Task: estimate the r2SCAN result for cubic Ag3 Br4 Rb1 in No. 221 (remark: doubtful: it includes the strain energy of another functional's geometry).
Answer: mixing enthalpy with respect to Fm-3m RbBr and Fm-3m AgBr 136.4 meV per atom